Computed values

SevenNet-0 (machine-learned potential) predicts that the (001) facet of HfGe₂ in Cmcm (d_slab = 7.4 Å) has a surface energy γ of 1.18 J/m2.

PBEsol predicts that the (110) facet of SnSi₂ in I4/mmm (d_slab = 9.4 Å) (remark: doubtful: the k-mesh, or the interpolation on it, may be too coarse) has a D(E) averaged from about 0.2 eV below to about 0.2 eV above E_F of 0.455 states/eV per atom.

PBEsol gives the (010) surface of W2GeSi3 in Amm2 (9.1 Å film) a mean distance to the closest neighbouring atom of 2.531 Å, a slab thickness d between the centres of the outermost atoms of 7.357 Å and a shortest nearest-neighbor distance of 2.492 Å.

PBEsol gives a neutral N interstitial in Zr3Hg in Pm-3n (32-atom cell) a maximum atomic displacement in the host lattice of 0.105 Å.

Experimentally, ZnSe (F-43m) has a band gap of 2.7 eV (bulk). r2SCANh predicts that zinc-blende ZnSe in F-43m has a calculated E_gap of 2.57 eV.

PBE gives the (100) facet of FeNi₃ in I4/mmm (d_slab = 3.5 Å) a mean distance to the closest neighbouring atom of 2.407 Å, a slab thickness d between the centres of the outermost atoms of 1.659 Å and a shortest nearest-neighbor distance of 2.404 Å.

PET-OMAD-S (machine-learned potential) gives Sn₈AuPd in C222 a heat of formation of -0.21 eV/atom.

PET-MAD-S 1.6 (machine-learned potential) predicts that SnGaAl₂Nb₁₂ in Fm-3 has a mean atomic volume of 17.8 Å³ per atom.